Relaxed structures from a DFT study of V at the coincidence interface of Ru(0001) with Ti-terminated TiN(111)

They can include metastable forms and reference structures, such as a clean host or a free molecule. Learned potentials proposed many of the starting structures, and made any amorphous part.

A periodic cell (N39Ru95Ti52V), relaxed in r2SCAN with the first 42 atoms held:
187
Lattice="10.8172 0 0 -5.4086 9.368 0 5.4086 -3.1227 22.3658" pbc="T T T"
N 11.245 -1.65 18.346
N 12.058 1.209 18.323
N 4.123 1.935 18.346
N 9.988 3.342 18.346
N 8.332 -2.351 18.398
N 14.12 -0.964 18.357
N 6.186 -0.238 18.398
N 9.146 0.509 18.357
N 7.038 2.648 18.37
N 2.091 4.081 18.357
N 4.997 4.837 18.37
N 7.913 5.509 18.37
N 0.021 6.216 18.398
Ti 4.906 -1.505 19.528
Ti 7.875 -0.608 19.528
Ti 10.822 0.037 19.503
Ti 2.873 0.724 19.503
Ti 5.772 1.468 19.542
Ti 11.661 2.865 19.503
Ti 6.649 4.332 19.535
Ti 9.567 5.004 19.542
Ti 1.758 5.74 19.528
Ti 4.608 6.523 19.542
Ti 12.869 -2.195 19.551
Ti 8.705 2.208 19.551
Ti 3.782 3.613 19.551
Ru 5.323 3.512 21.736
Ru 8.022 3.593 21.736
Ru 6.603 5.89 21.736
Ru 10.685 -1.152 21.754
Ru 13.416 -1.059 21.762
Ru 3.972 1.2 21.754
Ru 6.758 1.179 21.762
Ru 9.415 1.167 21.762
Ru 12.058 1.209 21.77
Ru 2.526 3.518 21.762
Ru 10.7 3.578 21.754
Ru 3.865 5.813 21.762
Ru 9.325 6.002 21.762
Ru 8.022 -1.197 21.864
Ru 5.342 -1.083 21.864
Ru 1.175 5.907 21.864
Ru 5.276 0.407 1.53
Ru 7.972 0.437 1.53
Ru 3.949 2.764 1.548
Ru 6.636 2.767 1.522
Ru 9.354 2.783 1.549
Ru -0.086 5.108 1.533
Ru 2.609 5.132 1.533
Ru 5.295 5.125 1.521
Ru 8.008 5.106 1.523
Ru -1.462 7.429 1.536
Ru 1.236 7.455 1.505
Ru 3.933 7.483 1.537
Ru 2.584 0.4 1.588
Ru 10.682 0.445 1.589
Ru 1.263 2.782 1.588
Ru 6.633 7.455 1.553
Ru 3.948 -0.376 3.646
Ru 6.638 -0.358 3.647
Ru 5.299 1.982 3.645
Ru 7.988 1.995 3.644
Ru -1.464 4.343 3.647
Ru 3.945 4.336 3.645
Ru 6.643 4.331 3.644
Ru -2.819 6.67 3.644
Ru -0.11 6.673 3.648
Ru 2.584 6.682 3.647
Ru 5.277 6.677 3.646
Ru 1.226 -0.361 3.688
Ru 9.326 -0.351 3.651
Ru -0.119 2.005 3.668
Ru 2.596 1.987 3.668
Ru 1.248 4.35 3.656
Ru 2.579 0.417 5.8
Ru 5.291 0.427 5.819
Ru 7.986 0.44 5.821
Ru 10.692 0.427 5.806
Ru 1.239 2.777 5.795
Ru 3.955 2.769 5.812
Ru 6.644 2.779 5.819
Ru 9.334 2.793 5.812
Ru -0.124 5.122 5.822
Ru 2.595 5.115 5.821
Ru 5.291 5.109 5.821
Ru 7.984 5.119 5.822
Ru -1.485 7.451 5.825
Ru 1.231 7.457 5.823
Ru 3.931 7.454 5.824
Ru 6.625 7.453 5.82
Ru 3.923 -0.361 7.922
Ru 9.336 -0.354 7.92
V 12.022 -0.357 7.896
Ru 6.642 -0.345 7.94
Ru 2.588 1.974 7.881
Ru 5.31 1.985 7.933
Ru 8.007 2.013 7.932
Ru 10.702 2.022 7.886
Ru 1.238 4.333 7.914
Ru 3.941 4.307 7.929
Ru 9.334 4.362 7.931
Ru -0.138 6.686 7.943
Ru 2.578 6.665 7.944
Ru 5.26 6.659 7.94
Ru 7.961 6.696 7.937
Ru 6.636 4.334 7.961
Ru 2.464 0.356 9.958
Ru 10.666 0.498 9.956
Ru 1.291 2.754 9.975
Ru 5.281 0.365 10.063
Ru 7.985 0.446 10.076
Ru 3.957 2.669 10.061
Ru 6.683 2.779 10.096
Ru 9.414 2.86 10.066
Ru -0.062 5.15 10.069
Ru 2.582 5.085 10.074
Ru 5.259 5.058 10.093
Ru 7.962 5.153 10.091
Ru -1.512 7.473 10.087
Ru 1.224 7.461 10.063
Ru 3.867 7.5 10.076
Ru 6.524 7.499 10.068
Ti 5.02 -1.429 12.33
Ti 7.894 -0.745 12.332
Ti 10.853 -0.104 12.295
Ti 3.004 0.799 12.281
Ti 5.847 1.487 12.28
Ti 8.695 2.139 12.289
Ti 0.735 2.922 12.31
Ti 3.739 3.658 12.29
Ti 6.655 4.331 12.297
Ti 9.523 5.05 12.284
Ti 1.642 5.798 12.327
Ti 4.596 6.455 12.283
Ti 7.527 7.191 12.288
N 12.531 -0.469 13.434
N 10.383 1.642 13.427
N 2.47 2.44 13.431
N 9.569 -1.214 13.474
N 4.591 0.257 13.476
N 7.469 0.944 13.488
N 5.391 3.152 13.462
N 8.306 3.824 13.463
N 0.394 4.582 13.477
N 3.314 5.319 13.486
N 6.263 6.013 13.461
N -1.641 6.728 13.486
N 1.246 7.454 13.511
Ti 12.066 1.207 14.63
Ti 11.24 -1.675 14.669
Ti 3.33 -0.952 14.663
Ti 6.227 -0.235 14.681
Ti 9.151 0.483 14.662
Ti 4.153 1.939 14.667
Ti 7.053 2.639 14.676
Ti 9.973 3.361 14.671
Ti 2.074 4.095 14.664
Ti 4.988 4.83 14.677
Ti 7.915 5.523 14.675
Ti 0.004 6.244 14.682
Ti 2.911 6.983 14.683
N 12.904 -2.159 15.91
N 4.988 -1.438 15.935
N 7.896 -0.712 15.934
N 10.818 0.006 15.896
N 2.907 0.731 15.896
N 5.809 1.452 15.922
N 8.723 2.161 15.909
N 11.642 2.886 15.895
N 3.737 3.621 15.91
N 6.652 4.331 15.916
N 9.566 5.04 15.922
N 1.662 5.774 15.935
N 4.582 6.501 15.922
Ti 6.651 -1.914 17.198
Ti 9.565 -1.189 17.166
Ti 12.486 -0.47 17.15
Ti 4.564 0.247 17.167
Ti 7.473 0.97 17.162
Ti 10.393 1.678 17.15
Ti 2.482 2.418 17.151
Ti 5.387 3.138 17.157
Ti 8.316 3.832 17.155
Ti 0.413 4.567 17.168
Ti 3.33 5.301 17.162
Ti 6.251 6.022 17.157
Ti 9.152 6.721 17.163

A periodic cell (N39Ru95Ti52V), relaxed in r2SCAN with the first 42 atoms held:
187
Lattice="10.8172 0 0 -5.4086 9.368 0 5.4086 -3.1227 22.3658" pbc="T T T"
N 11.245 -1.65 18.346
N 12.058 1.209 18.323
N 4.123 1.935 18.346
N 9.988 3.342 18.346
N 8.332 -2.351 18.398
N 14.12 -0.964 18.357
N 6.186 -0.238 18.398
N 9.146 0.509 18.357
N 7.038 2.648 18.37
N 2.091 4.081 18.357
N 4.997 4.837 18.37
N 7.913 5.509 18.37
N 0.021 6.216 18.398
Ti 4.906 -1.505 19.528
Ti 7.875 -0.608 19.528
Ti 10.822 0.037 19.503
Ti 2.873 0.724 19.503
Ti 5.772 1.468 19.542
Ti 11.661 2.865 19.503
Ti 6.649 4.332 19.535
Ti 9.567 5.004 19.542
Ti 1.758 5.74 19.528
Ti 4.608 6.523 19.542
Ti 12.869 -2.195 19.551
Ti 8.705 2.208 19.551
Ti 3.782 3.613 19.551
Ru 5.323 3.512 21.736
Ru 8.022 3.593 21.736
Ru 6.603 5.89 21.736
Ru 10.685 -1.152 21.754
Ru 13.416 -1.059 21.762
Ru 3.972 1.2 21.754
Ru 6.758 1.179 21.762
Ru 9.415 1.167 21.762
Ru 12.058 1.209 21.77
Ru 2.526 3.518 21.762
Ru 10.7 3.578 21.754
Ru 3.865 5.813 21.762
Ru 9.325 6.002 21.762
Ru 8.022 -1.197 21.864
Ru 5.342 -1.083 21.864
Ru 1.175 5.907 21.864
Ru 5.276 0.406 1.531
Ru 7.974 0.436 1.53
Ru 6.637 2.769 1.525
Ru -0.083 5.107 1.531
Ru 2.611 5.132 1.53
Ru 5.299 5.123 1.525
Ru 8.006 5.104 1.526
Ru -1.459 7.428 1.53
Ru 1.239 7.455 1.505
Ru 3.933 7.483 1.532
Ru 2.588 0.401 1.586
Ru 10.682 0.446 1.586
Ru 1.265 2.782 1.586
Ru 3.951 2.763 1.552
Ru 9.356 2.783 1.553
Ru 6.636 7.453 1.553
Ru 6.641 -0.359 3.647
Ru 5.3 1.981 3.642
Ru 7.995 1.995 3.638
Ru -1.462 4.341 3.642
Ru 3.949 4.333 3.639
Ru -2.821 6.668 3.639
Ru -0.106 6.673 3.647
Ru 2.587 6.682 3.646
Ru 5.285 6.674 3.642
Ru 1.229 -0.361 3.674
Ru 3.951 -0.372 3.654
Ru 9.329 -0.349 3.653
Ru -0.118 2.002 3.673
Ru 2.603 1.986 3.672
Ru 1.251 4.349 3.654
Ru 6.646 4.332 3.665
Ru 2.59 0.417 5.794
Ru 5.298 0.428 5.824
Ru 7.988 0.441 5.821
Ru 10.687 0.434 5.794
Ru 1.246 2.78 5.792
Ru 3.966 2.772 5.815
Ru 6.649 2.785 5.824
Ru 9.336 2.794 5.815
Ru -0.118 5.12 5.822
Ru 2.601 5.115 5.82
Ru 5.301 5.103 5.824
Ru 7.982 5.112 5.825
Ru -1.474 7.443 5.82
Ru 6.631 7.434 5.815
Ru 1.236 7.456 5.823
Ru 3.936 7.452 5.823
Ru 3.933 -0.363 7.913
Ru 12.025 -0.364 7.882
Ru 6.652 -0.346 7.943
Ru 9.34 -0.341 7.915
Ru 2.61 1.975 7.88
Ru 5.314 1.996 7.933
Ru 8.016 2.018 7.933
Ru 10.701 2.02 7.881
Ru 1.248 4.335 7.911
Ru 3.952 4.302 7.931
Ru 9.333 4.352 7.932
Ru -0.127 6.682 7.942
Ru 2.586 6.664 7.942
Ru 5.283 6.652 7.933
Ru 7.961 6.68 7.934
V 6.645 4.333 8.024
Ru 2.541 0.383 9.965
Ru 10.675 0.494 9.967
Ru 1.296 2.763 9.962
Ru 5.279 0.353 10.069
Ru 8.013 0.446 10.075
Ru 3.968 2.665 10.072
Ru 6.676 2.771 10.094
Ru 9.425 2.856 10.074
Ru -0.046 5.146 10.068
Ru 2.589 5.088 10.074
Ru 5.272 5.083 10.093
Ru 7.98 5.146 10.093
Ru -1.496 7.468 10.076
Ru 1.234 7.458 10.061
Ru 3.874 7.503 10.07
Ru 6.533 7.481 10.074
Ti 5.018 -1.43 12.326
Ti 7.89 -0.743 12.327
Ti 10.835 -0.097 12.303
Ti 2.988 0.796 12.303
Ti 5.846 1.492 12.278
Ti 8.697 2.139 12.296
Ti 0.729 2.922 12.304
Ti 3.734 3.657 12.297
Ti 6.652 4.332 12.28
Ti 9.515 5.051 12.279
Ti 1.64 5.796 12.326
Ti 4.598 6.45 12.278
Ti 7.527 7.198 12.297
N 12.522 -0.467 13.435
N 10.379 1.645 13.435
N 2.463 2.444 13.435
N 9.564 -1.217 13.475
N 4.592 0.259 13.476
N 7.465 0.944 13.488
N 5.389 3.153 13.464
N 8.302 3.825 13.464
N 0.39 4.582 13.475
N 3.312 5.32 13.487
N 6.263 6.013 13.464
N -1.641 6.728 13.488
N 1.243 7.454 13.508
Ti 12.06 1.208 14.633
Ti 11.237 -1.674 14.671
Ti 3.329 -0.955 14.665
Ti 6.226 -0.235 14.679
Ti 9.145 0.483 14.665
Ti 4.149 1.937 14.67
Ti 7.051 2.64 14.673
Ti 9.974 3.36 14.67
Ti 2.071 4.095 14.664
Ti 4.986 4.83 14.674
Ti 7.914 5.523 14.674
Ti 0 6.244 14.679
Ti 2.91 6.982 14.68
N 12.902 -2.159 15.91
N 4.987 -1.438 15.935
N 7.895 -0.712 15.935
N 10.815 0.006 15.898
N 2.906 0.732 15.898
N 5.808 1.452 15.921
N 8.721 2.161 15.91
N 11.64 2.887 15.897
N 3.736 3.622 15.91
N 6.65 4.331 15.915
N 9.565 5.04 15.921
N 1.661 5.774 15.935
N 4.579 6.5 15.922
Ti 6.65 -1.914 17.197
Ti 9.564 -1.19 17.167
Ti 12.486 -0.47 17.151
Ti 4.564 0.247 17.167
Ti 7.471 0.969 17.163
Ti 10.392 1.677 17.151
Ti 2.481 2.419 17.152
Ti 5.386 3.139 17.157
Ti 8.315 3.832 17.156
Ti 0.412 4.568 17.168
Ti 3.329 5.302 17.163
Ti 6.25 6.022 17.156
Ti 9.151 6.722 17.163

A periodic cell (N39Ru95Ti52V), relaxed in r2SCAN with the first 42 atoms held:
187
Lattice="10.8172 0 0 -5.4086 9.368 0 5.4086 -3.1227 22.3658" pbc="T T T"
N 11.245 -1.65 18.346
N 12.058 1.209 18.323
N 4.123 1.935 18.346
N 9.988 3.342 18.346
N 8.332 -2.351 18.398
N 14.12 -0.964 18.357
N 6.186 -0.238 18.398
N 9.146 0.509 18.357
N 7.038 2.648 18.37
N 2.091 4.081 18.357
N 4.997 4.837 18.37
N 7.913 5.509 18.37
N 0.021 6.216 18.398
Ti 4.906 -1.505 19.528
Ti 7.875 -0.608 19.528
Ti 10.822 0.037 19.503
Ti 2.873 0.724 19.503
Ti 5.772 1.468 19.542
Ti 11.661 2.865 19.503
Ti 6.649 4.332 19.535
Ti 9.567 5.004 19.542
Ti 1.758 5.74 19.528
Ti 4.608 6.523 19.542
Ti 12.869 -2.195 19.551
Ti 8.705 2.208 19.551
Ti 3.782 3.613 19.551
Ru 5.323 3.512 21.736
Ru 8.022 3.593 21.736
Ru 6.603 5.89 21.736
Ru 10.685 -1.152 21.754
Ru 13.416 -1.059 21.762
Ru 3.972 1.2 21.754
Ru 6.758 1.179 21.762
Ru 9.415 1.167 21.762
Ru 12.058 1.209 21.77
Ru 2.526 3.518 21.762
Ru 10.7 3.578 21.754
Ru 3.865 5.813 21.762
Ru 9.325 6.002 21.762
Ru 8.022 -1.197 21.864
Ru 5.342 -1.083 21.864
Ru 1.175 5.907 21.864
Ru 5.277 0.407 1.533
Ru 7.973 0.437 1.53
Ru 3.95 2.762 1.549
Ru 6.637 2.765 1.52
Ru -0.085 5.107 1.534
Ru 2.612 5.132 1.536
Ru 5.296 5.127 1.525
Ru 8.007 5.105 1.526
Ru -1.458 7.427 1.531
Ru 1.237 7.455 1.503
Ru 3.936 7.48 1.536
Ru 2.588 0.401 1.583
Ru 10.682 0.445 1.59
Ru 1.264 2.782 1.586
Ru 9.356 2.782 1.551
Ru 6.633 7.453 1.554
Ru 6.639 -0.358 3.647
Ru 9.33 -0.348 3.649
Ru 5.299 1.978 3.646
Ru 7.991 1.992 3.644
Ru -1.462 4.342 3.648
Ru 3.946 4.337 3.641
Ru 6.648 4.332 3.639
Ru -2.82 6.663 3.638
Ru -0.107 6.672 3.647
Ru 2.587 6.679 3.64
Ru 1.224 -0.36 3.668
Ru 3.951 -0.372 3.653
Ru -0.119 2.002 3.674
Ru 2.602 1.986 3.672
Ru 1.25 4.349 3.656
Ru 5.282 6.672 3.667
Ru 2.588 0.414 5.793
Ru 5.296 0.426 5.821
Ru 7.989 0.439 5.82
Ru 10.685 0.428 5.798
Ru 1.243 2.779 5.795
Ru 3.959 2.77 5.816
Ru 6.646 2.778 5.821
Ru 9.337 2.791 5.811
Ru -0.119 5.12 5.82
Ru 2.601 5.116 5.822
Ru 5.292 5.118 5.833
Ru 7.982 5.119 5.823
Ru -1.478 7.444 5.82
Ru 3.942 7.447 5.827
Ru 6.625 7.437 5.813
Ru 1.236 7.454 5.824
Ru 3.93 -0.363 7.915
Ru 12.015 -0.364 7.885
Ru 6.648 -0.349 7.941
Ru 9.348 -0.346 7.92
Ru 2.603 1.969 7.879
Ru 5.312 1.981 7.934
Ru 8.012 2.011 7.929
Ru 10.698 2.015 7.881
Ru 1.244 4.335 7.914
Ru 3.938 4.31 7.934
Ru 9.335 4.36 7.933
Ru -0.13 6.68 7.94
Ru 2.592 6.654 7.946
Ru 7.951 6.673 7.934
Ru 6.642 4.338 7.961
V 5.266 6.644 7.971
Ru 2.531 0.376 9.968
Ru 10.669 0.495 9.98
Ru 1.295 2.757 9.963
Ru 5.277 0.354 10.07
Ru 8.002 0.453 10.066
Ru 3.958 2.651 10.067
Ru 6.682 2.769 10.092
Ru 9.424 2.851 10.068
Ru -0.055 5.146 10.067
Ru 2.59 5.086 10.081
Ru 5.271 5.061 10.097
Ru 7.956 5.151 10.098
Ru -1.499 7.459 10.074
Ru 1.219 7.455 10.057
Ru 3.863 7.51 10.088
Ru 6.496 7.459 10.059
Ti 5.02 -1.43 12.326
Ti 7.893 -0.746 12.324
Ti 10.837 -0.094 12.313
Ti 2.991 0.799 12.303
Ti 5.843 1.49 12.281
Ti 8.694 2.141 12.29
Ti 0.728 2.923 12.304
Ti 3.737 3.66 12.29
Ti 6.653 4.332 12.301
Ti 9.521 5.051 12.282
Ti 1.641 5.798 12.33
Ti 4.608 6.454 12.27
Ti 7.531 7.205 12.275
N 12.525 -0.467 13.433
N 10.378 1.646 13.436
N 2.464 2.447 13.433
N 9.566 -1.215 13.476
N 4.592 0.257 13.476
N 7.466 0.943 13.485
N 5.388 3.153 13.463
N 8.303 3.826 13.463
N 0.392 4.582 13.476
N 3.316 5.321 13.486
N 6.268 6.016 13.463
N -1.645 6.729 13.485
N 1.245 7.456 13.508
Ti 12.062 1.208 14.632
Ti 11.241 -1.676 14.669
Ti 3.327 -0.953 14.662
Ti 6.226 -0.237 14.679
Ti 9.145 0.485 14.667
Ti 4.151 1.941 14.67
Ti 7.051 2.64 14.675
Ti 9.972 3.36 14.67
Ti 2.07 4.094 14.664
Ti 4.986 4.83 14.676
Ti 7.919 5.524 14.674
Ti 0.004 6.245 14.68
Ti 2.911 6.985 14.68
N 12.903 -2.158 15.909
N 4.987 -1.437 15.934
N 7.895 -0.712 15.934
N 10.816 0.006 15.897
N 2.906 0.732 15.897
N 5.808 1.453 15.922
N 8.721 2.162 15.91
N 11.64 2.888 15.897
N 3.736 3.623 15.909
N 6.651 4.332 15.915
N 9.566 5.041 15.921
N 1.661 5.775 15.934
N 4.581 6.501 15.922
Ti 6.65 -1.914 17.199
Ti 9.564 -1.189 17.167
Ti 12.485 -0.469 17.151
Ti 4.565 0.247 17.167
Ti 7.471 0.969 17.161
Ti 10.392 1.678 17.151
Ti 2.482 2.419 17.152
Ti 5.386 3.139 17.158
Ti 8.315 3.832 17.156
Ti 0.412 4.568 17.168
Ti 3.329 5.302 17.161
Ti 6.25 6.023 17.156
Ti 9.151 6.723 17.162

A periodic cell (N39Ru95Ti52V), relaxed in r2SCAN with the first 42 atoms held:
187
Lattice="10.8172 0 0 -5.4086 9.368 0 5.4086 -3.1227 22.3658" pbc="T T T"
N 11.245 -1.65 18.346
N 12.058 1.209 18.323
N 4.123 1.935 18.346
N 9.988 3.342 18.346
N 8.332 -2.351 18.398
N 14.12 -0.964 18.357
N 6.186 -0.238 18.398
N 9.146 0.509 18.357
N 7.038 2.648 18.37
N 2.091 4.081 18.357
N 4.997 4.837 18.37
N 7.913 5.509 18.37
N 0.021 6.216 18.398
Ti 4.906 -1.505 19.528
Ti 7.875 -0.608 19.528
Ti 10.822 0.037 19.503
Ti 2.873 0.724 19.503
Ti 5.772 1.468 19.542
Ti 11.661 2.865 19.503
Ti 6.649 4.332 19.535
Ti 9.567 5.004 19.542
Ti 1.758 5.74 19.528
Ti 4.608 6.523 19.542
Ti 12.869 -2.195 19.551
Ti 8.705 2.208 19.551
Ti 3.782 3.613 19.551
Ru 5.323 3.512 21.736
Ru 8.022 3.593 21.736
Ru 6.603 5.89 21.736
Ru 10.685 -1.152 21.754
Ru 13.416 -1.059 21.762
Ru 3.972 1.2 21.754
Ru 6.758 1.179 21.762
Ru 9.415 1.167 21.762
Ru 12.058 1.209 21.77
Ru 2.526 3.518 21.762
Ru 10.7 3.578 21.754
Ru 3.865 5.813 21.762
Ru 9.325 6.002 21.762
Ru 8.022 -1.197 21.864
Ru 5.342 -1.083 21.864
Ru 1.175 5.907 21.864
Ru 5.278 0.408 1.537
Ru 7.974 0.441 1.534
Ru 3.95 2.763 1.549
Ru 6.639 2.767 1.525
Ru -0.083 5.108 1.531
Ru 2.611 5.133 1.532
Ru 5.297 5.126 1.521
Ru 8.009 5.106 1.525
Ru -1.459 7.429 1.533
Ru 1.238 7.454 1.502
Ru 3.934 7.482 1.531
Ru 2.588 0.401 1.586
Ru 10.683 0.447 1.589
Ru 1.266 2.783 1.584
Ru 9.353 2.781 1.554
Ru 6.636 7.454 1.551
Ru 6.639 -0.356 3.639
Ru 9.332 -0.346 3.646
Ru 5.302 1.977 3.642
Ru -1.463 4.346 3.641
Ru 3.948 4.338 3.644
Ru 6.65 4.334 3.639
Ru -2.819 6.668 3.646
Ru -0.106 6.673 3.648
Ru 2.588 6.681 3.645
Ru 5.283 6.675 3.647
Ru 1.229 -0.359 3.675
Ru 3.951 -0.37 3.655
Ru -0.118 2.001 3.667
Ru 2.603 1.987 3.673
Ru 7.992 1.994 3.665
Ru 1.253 4.351 3.655
Ru 2.593 0.42 5.795
Ru 5.305 0.432 5.826
Ru 7.991 0.448 5.823
Ru 10.684 0.439 5.799
Ru 1.244 2.781 5.795
Ru 3.964 2.771 5.813
Ru 6.656 2.775 5.826
Ru 9.332 2.789 5.819
Ru -0.118 5.12 5.822
Ru 2.601 5.116 5.817
Ru 5.297 5.108 5.82
Ru 7.991 5.113 5.822
Ru -1.473 7.447 5.819
Ru 6.632 7.44 5.813
Ru 1.237 7.459 5.822
Ru 3.935 7.456 5.821
Ru 3.941 -0.358 7.915
Ru 12.027 -0.357 7.883
Ru 6.654 -0.334 7.942
Ru 9.35 -0.334 7.919
Ru 2.614 1.977 7.878
Ru 5.325 1.981 7.937
Ru 10.695 2.011 7.885
Ru 1.248 4.338 7.913
Ru 3.951 4.311 7.93
Ru 9.332 4.359 7.937
Ru -0.124 6.685 7.94
Ru 2.589 6.665 7.941
Ru 5.276 6.658 7.932
Ru 7.97 6.683 7.935
V 8.021 2.005 7.964
Ru 6.655 4.335 7.959
Ru 2.546 0.387 9.966
Ru 10.682 0.506 9.98
Ru 1.31 2.764 9.96
Ru 5.293 0.365 10.077
Ru 8.017 0.478 10.075
Ru 3.973 2.669 10.068
Ru 6.715 2.775 10.08
Ru 9.455 2.872 10.086
Ru 2.597 5.091 10.075
Ru 5.272 5.081 10.091
Ru -0.041 5.158 10.066
Ru 7.973 5.15 10.095
Ru -1.49 7.471 10.076
Ru 1.24 7.458 10.056
Ru 3.883 7.494 10.066
Ru 6.536 7.492 10.068
Ti 5.018 -1.433 12.328
Ti 7.888 -0.741 12.31
Ti 10.831 -0.099 12.308
Ti 2.986 0.794 12.305
Ti 5.838 1.483 12.291
Ti 8.685 2.136 12.279
Ti 0.725 2.918 12.305
Ti 3.732 3.659 12.289
Ti 6.649 4.329 12.293
Ti 9.519 5.051 12.285
Ti 1.636 5.796 12.327
Ti 4.595 6.455 12.281
Ti 7.527 7.194 12.289
N 12.522 -0.47 13.435
N 10.373 1.645 13.436
N 2.461 2.444 13.433
N 9.559 -1.216 13.475
N 4.59 0.256 13.477
N 7.463 0.944 13.489
N 5.386 3.152 13.461
N 8.301 3.824 13.463
N 0.391 4.578 13.475
N 3.31 5.319 13.486
N 6.262 6.011 13.461
N -1.642 6.727 13.487
N 1.246 7.456 13.507
Ti 12.059 1.206 14.635
Ti 11.238 -1.677 14.67
Ti 3.329 -0.954 14.665
Ti 6.224 -0.239 14.68
Ti 9.143 0.481 14.664
Ti 4.148 1.94 14.669
Ti 7.048 2.641 14.677
Ti 9.97 3.358 14.668
Ti 2.069 4.093 14.664
Ti 4.985 4.827 14.674
Ti 7.912 5.525 14.676
Ti 0.001 6.241 14.681
Ti 2.909 6.983 14.679
N 12.901 -2.159 15.91
N 4.987 -1.439 15.935
N 7.894 -0.712 15.934
N 10.813 0.005 15.897
N 2.905 0.731 15.898
N 5.806 1.452 15.922
N 8.72 2.161 15.909
N 11.639 2.887 15.896
N 3.735 3.622 15.91
N 6.649 4.331 15.916
N 9.564 5.039 15.921
N 1.661 5.774 15.935
N 4.579 6.5 15.922
Ti 6.65 -1.914 17.197
Ti 9.564 -1.189 17.167
Ti 12.485 -0.471 17.151
Ti 4.563 0.247 17.168
Ti 7.471 0.97 17.162
Ti 10.391 1.678 17.151
Ti 2.481 2.418 17.152
Ti 5.385 3.139 17.158
Ti 8.315 3.832 17.156
Ti 0.412 4.568 17.168
Ti 3.328 5.301 17.162
Ti 6.249 6.022 17.156
Ti 9.151 6.722 17.162
